Rh2CuV [Fm-3m], on the lattice of Rh2CuPb by HSE → lowest optical-branch frequency at the BZ center (negative for an imaginary mode) 74.64 cm⁻¹
AlH5K2 [P4/mmm] by GGA-PBEsol → mh* (harmonic average over directions) 0.830 m₀, Voigt–Reuss–Hill shear modulus 16.08 GPa, VRH-averaged elastic modulus E 38.76 GPa, C11 44.33 GPa, C12 1.55 GPa